{"compound": "ZnNa₂PH", "space_group": "P2₁/m", "method": "DFT-r2SCAN", "remark": "doubtful", "hole mass (harmonic mean over directions) [m_e]": 0.464}